DFT results

| compound | system | theory | remark | Co impurity moment [Bohr magnetons] |
|---|---|---|---|---|
| Co at the symmetric tilt GB in hcp Ru with boundary plane (20-21) and tilt axis [1-210] | substituting for Ru, 4.18 solute atoms per nm² | DFT-PBEsol | the functionals differ on the solute's moment | 0.00 |